First-principles data

- L12 trinickel silicide, vanadium incorporated on the nickel sublattice, substitution level 1/24: GGA-PBEsol energy of substitution 0.76 eV
- cubic triniobium tin, point defect Ta(Nb), substitution level 1/24: r²SCAN (remark: doubtful: the cells may differ in a second way, such as a distortion that only some of them made, so their differences needn't come from the stated change) energy of substitution 0.15 eV
- Al2GaHf3NiPd2 (Amm2, #38), (0 1 0) surface plane, 6.1 Å thick film: PET-OMat-S (machine-learned potential) surface energy σ 1.79 J/m2
- cubic zirconium vanadate (Pa-3, #205), point defect Y(Zr), substitution level 1/4: GGA-PBEsol computed largest gap near EF 2.614 eV, computed HOMO-LUMO gap 0.000 eV [measured: undoped ZrV2O7 (Pa-3): optical gap 2.05 eV (ceramic, 298 K, UV-vis absorption)]
- O6TiZr2 (P42/mnm, #136), (1 0 0) surface plane, 9.5 Å thick film: rigid-ion Morse (force field) surface energy σ 2.29 J/m2
- Ba2IrCuO6 (Fm-3m), Co substituting for Cu, 1 in 4: vdW-DF2 (remark: doubtful: it includes the strain energy of another functional's geometry) energy of substitution -1.51 eV
- Co9MoTa2 (P-3m1, #164), (0001) surface plane, 12.4 Å thick film: HSE computed band gap Eg 0.00 eV
- ordered Hf1.5Zr1.5Co2Si3 (Amm2, #38), point defect Au(Co) (site 2 of 2), substitution level 1/12: HSE electronic density of states near the Fermi level (within about 0.4 eV) 0.449 states/eV per atom
- TiAl3-type InPd3, point defect As(In), substitution level 1/8: r²SCAN energy of substitution 1.02 eV
- B2CdGeO6 (R-3, #148): DFT-LDA computed largest gap near EF 3.439 eV, computed HOMO-LUMO gap 3.439 eV
- hcp aluminum, point defect Nb(Al), 3.12% Nb doping: GGA-PBEsol (remark: doubtful: the k-mesh, or the interpolation on it, may be too coarse) electronic density of states near the Fermi level (within about 0.4 eV) 0.384 states/eV per atom
- V15W (Cmmm, #65), neutral point defect Va(V) (site 4 of 7), 32 atoms/cell: r²SCAN electronic density of states near the Fermi level (within about 0.4 eV) 1.447 states/eV per atom
- AgAuK2O4 (Amm2, #38): DFT-LDA (remark: doubtful) mh* (harmonic average over directions) 2.380 m₀
- AlSi2Y (P-3m1, #164), neutral point defect Va(Si) (3-fold site), 32 atoms/cell: MS-B86bl (remark: doubtful) electronic density of states near the Fermi level (within about 0.4 eV) 0.237 states/eV per atom
- CuGeSc (P-62m, #189), (10-10) surface plane, 16.7 Å thick film: GGA-PBEsol WF 3.21 eV
- BBaCuSe3 (C2/m, #12), (1 0 0) surface plane, 5.1 Å thick film: HSE12s+SOC computed direct band gap 1.932 eV